crystal & symmetry & case & method & remark & result \\
\hline
OH⁻-induced Si–Si cleavage of SiH2(SiH3)-SiH3 in water (cluster model for Si) & - & with 6 extra explicit water molecules and 1 M etchant, via an associative route & ωB97M-V/C-PCM//B3LYP-D4 & this method missed its lab check & G_rel of the product complex (25 °C, reference: infinitely separated reactants) -69.4 kJ/mol \\
Ge–O bond cleavage in Ge(OH)3-OSiH3 (a cluster model of SiGe oxide) by H3PO4 in aqueous solution & - & 1 M etchant, 4 more waters treated explicitly, associative channel, distinct from the lowest-lying path found & LC-ωPBE-D3(BJ)/SMD//B3LYP-D4 & this method missed its lab check & Gibbs energy of activation at 25 °C taken as the largest increase from the reactants or any preceding minimum 60.7 kJ/mol \\
4H-SiC & P63mc & Ga–O defect pair (Ga_Si–O_C), polytype 4H, defect charge +1, positions: Si (4-fold C coordination, 1.89-1.90 Å) and C (4-fold Si coordination, 1.88-1.90 Å) & r²SCAN & - & mean QTAIM charge q(Si) of 3 atoms 2.5 Å from the centre of the defect 2.81 e; mean QTAIM charge q(C) of 3 atoms 2.5 Å from the centre of the defect -2.51 e; mean QTAIM charge q(C) of 5 atoms 3.2 Å from the centre of the defect -2.76 e; mean QTAIM charge q(C) of 3 atoms 3.9 Å from the centre of the defect -2.77 e; mean QTAIM charge q(Si) of 3 atoms 3.9 Å from the centre of the defect 2.78 e \\
monoclinic HfO2 & - & Mg–Si defect pair (Mg_Hf–Si_Hf), charge -1, spin 1/2, about C1 symmetry, nucleus: Hf with 7 O at 2.06 to 2.24 Å, 3.06 Å from the atom with the most spin & r2SCAN on HSE06 geometries & this charge is never the stable one & net unpaired spin inside the atomic Voronoi polyhedron -0.004 electrons \\
the aqueous cleavage of the Si-O bond of Si(OH)F2-OSiH3 (a cluster model of SiO2) by F⁻ & - & 4 further explicit waters, etchant at 1 mol/L, associative path & r2SCAN-D4/SMD//B3LYP-D4 & this method missed its lab check; in ωB97M-V/SMD it lies below a neighboring minimum, so is no barrier from that side & Gibbs free energy of the fourth transition state (H transfer) relative to the separated reactants at 25 °C 26.8 kJ/mol \\
tausonite (SrTiO3) & - & Au substituting for Sr, each chemical potential set to the energy per atom of the pure element & HSE06 & not checked against measurements & formation energy ΔE_f with the Fermi level at the center of the bandgap 8.43 eV; stable charge state q at midgap E_F 1 e; defect formation energy ΔH_D,q (q = +1, E_F = E_V) 6.77 eV; defect formation energy ΔH_D,q (q = -1, E_F = E_V) 10.30 eV \\
gas-phase reaction of copper N,N'-dimethylacetamidinate, Cu(Me-amd), with NH2 to form Cu(CH3NC(CH2)NCH3) and NH3 & - & Me-amd: N,N'-dimethylacetamidinate & ωB97X-D3(BJ) & - & first reactant's reacting C–H bond length 1.10 Å; BO_Mayer(C–H) of the reacting bond in reactant 1 0.94; Hirshfeld partial charge on the Cu atom of the first reactant 0.38 e; Hirshfeld (stockholder) charge on the carbon atom at the site of reaction in the first reactant -0.11 e \\
amorphous In-Ga oxide (In:Ga = 3:1) & - & O atom (bonded to 3 In at 2.00 to 2.13 Å), defect-free, quenched sample 6 & HSE06 on r2SCAN geometries & such values missed their lab check; a learned potential made the glass & ¹⁷O C_Q 5.26 MHz \\
M-phase (P21/c) ZrO2 (001) film with 2 layers of metal ions and vacuum on both sides & - & H2O coverage of 2 per 27 Å² on each side & r2SCAN+rVV10 & not checked against measurements; the bare film is only metastable; sensitive to the arrangement of H & ionisation energy change ΔIE from the bare film (bulk band-edge reference, two-face average) -0.84 eV \\
Ga_Mo substitutional defect in amorphous MoN & - & mean of the per-site values & r²SCAN & not checked against measurements; a learned potential made the glass & substitution energy with bulk Ga and bulk Mo as reference states 1.43 eV \\
gas-phase ligand-exchange reaction RhF6 + Zn(C2H5)2 → Rh(C2H5)F5 + Zn(C2H5)F & - & - & transition-state theory with Eckart tunneling on r2SCAN-D4//ωB97X-D3(BJ) & not checked against measurements; in ωB97M-V at 300 °C it's limited by collisions, so only an upper bound; overstated, as the saddle lies below the reactants; the pair may be trapped as a complex; another path may be far faster & log10 k at 100 °C (high-pressure limit, k in cm³ molecule⁻¹ s⁻¹) -9.6; log10 k at 200 °C (high-pressure limit, k in cm³ molecule⁻¹ s⁻¹) -9.6; log10 k at 300 °C (high-pressure limit, k in cm³ molecule⁻¹ s⁻¹) -9.5; log10 k at 400 °C (high-pressure limit, k in cm³ molecule⁻¹ s⁻¹) -9.5 \\
gaseous FeCp(CO)2 & - & name: dicarbonyl(cyclopentadienyl)iron & binary-encounter-Bethe (BEB) theory on G0W0 levels//ωB97X-D3(BJ) & not checked against measurements & electron-impact total ionization cross section (TICS) at 50 eV 19.5 Å²; electron-impact total ionization cross section (TICS) at 70 eV 21.3 Å²; electron-impact total ionization cross section (TICS) at 100 eV 21.5 Å²; electron-impact total ionization cross section (TICS) at 200 eV 18.2 Å²; electron-impact total ionization cross section (TICS) at 500 eV 11.3 Å²; electron-impact total ionization cross section (TICS) at 1000 eV 7.03 Å² \\
gaseous Cr(CO)5(NCMe)⁺ & - & cation of: (acetonitrile)pentacarbonylchromium & ωB97M-V//ωB97X-D3(BJ) & - & 2S+1 (ground state) 2 \\
Q³ α-cristobalite SiO2(101) surface (4.9 SiOH nm⁻²) & - & band of the Hf-H stretch of HfH bonded to four O (one mode per cell) at the reacting site after the step O-Hf(OMe)3* → O-HfH(OMe)2* + H2C=O (earlier: Hf(OMe)4 monomer binds at O-H and loses OMe as MeOH), cell covering 1.6 square nanometres & rev-vdW-DF2 & not checked against measurements; the product may have lower forms & absolute IR intensity A per cell (E-field perpendicular to the surface) 160 km/mol \\
Si(111), with one OH on each top Si atom & - & band of the torsion of OH bonded to Si (2 modes per cell) at the reacting site after the step O-H* + HfCl4 → O-HfCl3* + HCl, 1.2 nm² cell & PBEsol & not checked against measurements; an idealized termination; the product may have lower forms; rough, from few k-points & infrared band strength per cell, summed over the two in-plane axes 190 km/mol \\
a shorted capacitor of polar (Pca21) Hf0.5Zr0.5O2 (111) between Pt(111) electrodes & - & 6 cation planes thick, ordered alloy, fcc Pt strained to fit the film, abrupt single-domain model, polarization counted from cubic fluorite, with Si in place of all the outermost cations at its top interface, polarized toward the top interface, at the interface that the polarization points away from & r2SCAN+rVV10 & not checked against measurements; an electrode reconstructed & interfacial O–Pt contact density (O in the film, Pt in the electrode) 6.6 per nm²; minimum O(film)–Pt(electrode) interatomic distance d_min 2.01 Å; average length of interfacial contacts between O atoms of the film and Pt atoms of the electrode 2.14 Å; interfacial Zr–Pt contact density (Zr in the film, Pt in the electrode) 8.8 per nm²; minimum Zr(film)–Pt(electrode) interatomic distance d_min 2.99 Å; average length of interfacial contacts between Zr atoms of the film and Pt atoms of the electrode 3.31 Å \\
bare ruthenium (0001) substrate & - & band of the bend of CH bonded to two C and Co (the 5th highest in wavenumber of 6 such; 2 modes per cell) at the reacting site after the step CoCp(CO)2 → Co(C5H5)(CO)* + CO*, cell covering 1.0 square nanometres & PBEsol & not checked against measurements; the product may have lower forms & absolute IR intensity A per cell (E-field perpendicular to the surface) 0.2 km/mol \\
AlN & - & Pt substituting for Al, charge +1, spin 1, about C3v symmetry, nucleus: N with 3 Al at 1.94 Å and 1 Pt at 2.03 Å, 2.03 Å from the atom with the most spin & PBEsol on HSE06 geometries & - & ¹⁴N Fermi contact hyperfine constant 0.28 MHz; ¹⁴N dipolar HFCC A_dip (A∥ = A_iso + 2A_dip) -0.79 MHz; ¹⁴N nuclear quadrupole coupling constant 4.43 MHz; net unpaired spin inside the atomic Voronoi polyhedron 0.054 electrons \\
lone Au adatom on stepped Pd(111) at the B step (triangular microfacet) & - & - & transition-state theory on RPBE with PBEsol's prefactor & the same calculation in r2SCAN+rVV10 missed its lab check on barriers; the slab's magnetism may be an artefact & adatom jump rate per path on the terrace at 25 °C 2.2e+10 s⁻¹; adatom jump rate per path on the terrace at 100 °C 5e+10 s⁻¹ \\
am-InGaZnO4 & - & In atom (neighbours O at 2.11, 2.14, 2.23, 2.24, 2.28 and 2.35 Å; nearest metal Ga at 3.03 Å; 5.74 Å from the defect) at an O vacancy with one H 2.5 Å away (charge 0; as H on metal; the missing O was bonded to 2 In and 2 Zn; the metals nearest to the vacant site are In at 2.3 Å, Zn at 2.4 Å, Zn at 2.4 Å, In at 2.8 Å and Zn at 2.9 Å) & HSE06 on r2SCAN geometries & a learned potential made the glass; it may ionize in a larger cell; this form is never the stable one in HSE06 & site-projected s spin magnetisation (PAW sphere) 0.008 electrons; n_p↑ − n_p↓ within the atomic PAW sphere 0.003 electrons; d-projected spin population within the atomic PAW sphere 0.001 electrons \\
amorphous Al2O3 bearing 7.2 fluorine atoms per square nanometer & - & F atom (bonded to C; F-C 1.35 Å) of intact adsorbed hexafluorobutadiene, adsorbed at a surface density of 0.90 × 10¹⁴ per cm² & PBEsol ΔSCF on r2SCAN+rVV10 geometries & not checked against measurements; one small patch, and a learned potential made the glass; the surface is metastable, as it has a lower form & F 1s XPS chemical shift with respect to the F atom of gas-phase C4F6 that is bound to C and lies 1.35 Å from its non-hydrogen neighbour 0.11 eV \\
slab model of the orthorhombic Pca21 ZrO2 (001) surface (free-standing, 6 cation layers) & - & polar c axis, 1×2 cell, 2 OH⁻ on the P+ face and 2 H⁺ on the P− face, 2 Nd_Zr + 1 V_O per 53 Å² cell, Nd in the outermost cation layer of the P+ face & LDA on r2SCAN+rVV10 geometries & the same calculation in r2SCAN+rVV10 missed its lab check; includes a lasting rearrangement of the host; includes a rearrangement of a face with the dopants in the middle & segregation energy relative to the film centre, negative if favourable -0.444 eV per Nd \\
gaseous GeMe3F & - & name: fluorotrimethylgermane & binary-encounter-Bethe (BEB) theory on G0W0 levels//ωB97X-D3(BJ) & not checked against measurements & Maxwellian electron-impact ionization rate coefficient at T_e = 2 eV 1.8e-16 m³/s; Maxwellian electron-impact ionization rate coefficient at T_e = 3 eV 1.8e-15 m³/s; Maxwellian electron-impact ionization rate coefficient at T_e = 5 eV 1.4e-14 m³/s; Maxwellian electron-impact ionization rate coefficient at T_e = 10 eV 8.6e-14 m³/s \\
the transition state of the gas-phase protolysis W(CH3)5F + HF → W(CH3)4F2 + CH4 & - & singlet path & ωB97X-D3(BJ) & - & interatomic distance R(W-C) of the cleaving bond 2.36 Å; breaking-bond W-C MBO 0.72; interatomic distance R(H-F) of the cleaving bond 1.11 Å; breaking-bond H-F MBO 0.51; incipient W–F bond distance 2.27 Å; Mayer's bond order for the nascent tungsten-fluorine bond 0.38 \\
amorphous indium gallium oxide with an atomic In:Ga ratio of 1:1 & - & Ga atom (with a share of the trapped electrons; neighbours O at 1.90, 1.92 and 1.92 Å; nearest metal Ga at 3.08 Å; 1.56 Å from the defect) at an O vacancy with one H 2.6 Å away (charge -1; as H on metal; the missing O was bonded to 2 In and 1 Ga; the metals nearest to the vacant site are Ga at 1.6 Å, In at 1.9 Å, In at 2.0 Å, Ga at 3.6 Å and In at 3.7 Å) & LAK on r2SCAN geometries & such values missed their lab check; a learned potential made the glass; metals trap two of the electrons, and in HSE06 such forms are almost never as stable as charge +1 & C_Q (e²qQ/h) of ⁷¹Ga -14.5 MHz; electric-field-gradient (EFG) asymmetry η 0.66 \\
wz-ZnO with a cation-site Be concentration of 8.33% & - & uniform switching path through layered-hexagonal, (0001) film, ε_biax = +1%, one quasirandom Zn44Be4O48 cell & HSE06 on r2SCAN+rVV10 geometries & not checked against measurements & ferroelectric switching energy barrier 224.6 meV per formula unit \\
amorphous gallium zinc oxide with an atomic Ga:Zn ratio of 5:1 & - & Zn atom (neighbours O at 1.90, 1.95 and 1.98 Å; nearest metal Ga at 3.02 Å; 2.55 Å from the defect) at interstitial H (charge +1; as a hydroxyl; nearest metals Ga at 2.3 Å, Ga at 2.5 Å, Zn at 2.6 Å, Ga at 2.6 Å and Zn at 3.1 Å) & LAK ΔSCF on r2SCAN geometries & not checked against measurements; a learned potential made the glass; without the cell's charged background, about 0.2 eV higher per unit of positive charge & ΔE_B(Zn 2p) with respect to the pristine-film Zn average 0.68 eV \\
Ni2Al3 & P-3m1 & vacancy-mediated W diffusion, Ni-site species + V_Ni pair, chemical-potential range cut off by elemental precipitation or spontaneous vacancies, stability against other compounds not imposed & r²SCAN & this method missed its lab check; an upper bound; diffusion in real samples may be far faster & activation energy of diffusion with equilibrium vacancies, Ni-rich 3.76 eV; activation energy of diffusion with equilibrium vacancies, Al-rich 2.16 eV \\
adsorbate-free Cu(100) surface & - & ordered monolayer of the carboxylic acid C13H10O2 (R-COOH → RCOO* + ½ H2, R = biphenyl-4-yl), 3.94 × 10¹⁴ molecules/cm², 2 per cell & rev-vdW-DF2 & this kind of calculation missed its lab check; such changes were mostly too negative & ΔWF upon coating -1.42 eV \\
CoCl2(10-14) & - & reaction Co(dmae)2* → Co vacancy + Co(dmae)2(g) (dmae = 2-dimethylaminoethoxide) at a top Co atom (originally bonded to 5 Cl), 1.49 nm² cell & rev-vdW-DF2//r2SCAN+rVV10 & not checked against measurements & E_des of the etch product 2.16 eV \\
TiTaN2 & I41/amd & Au on Ta's site, an ordered alloy & r²SCAN & - & Bader charge on Au 0.28 e; Au magnetic moment 0 Bohr magnetons; defect relaxation volume 8.0 Å^3; shortest Au-N interatomic distance 2.09 Å \\
β-Si3N4(0001) with 6.0 NH2 and 6.0 NH per nm² & - & intact adsorbed Sn(NMe2)4, coverage 0.67 per nm² & r2SCAN on r2SCAN+rVV10 geometries & - & adsorbate-induced VL shift vs. the surface before adsorption -0.30 eV \\